HSE06 gives Sc3CuGa5 (No. 189) an average volume per atom of 17.2 Å3/atom.